DFT results

Ti4TaRu5 (P4/mmm, no. 123) was studied in PBEsol, where its Voigt–Reuss–Hill shear modulus equals 109.8 GPa, its Hill-averaged Young's modulus equals 285.8 GPa, its elastic tensor component C11 equals 420.3 GPa, its elastic tensor component C12 equals 133.8 GPa, its elastic tensor component C13 equals 157.1 GPa and its elastic tensor component C33 equals 431.1 GPa.